rhombohedral MnO (manganese monoxide) (space group R3m) was studied in HSE06 (remark: not the ground state), where its highest spin magnetic moment among all atomic sites equals 4.553 μB. As measured, MnO (Fm-3m) has an ordered moment of 4.79 μB (for Mn). Within PET-OMat-S (machine-learned potential), monoclinic Al2Ge2Te7 (space group C2/m) is found to have a G_Hill of 5.64 GPa, a Young's modulus E in the Hill approximation of 15.44 GPa, a VRH Poisson's ratio of 0.369, a longitudinal acoustic velocity (polycrystalline average) of 2.306 km s⁻¹, a transverse elastic wave velocity in the polycrystal of 1.052 km s⁻¹ and a Debye temperature from elastic constants of 110.8 K.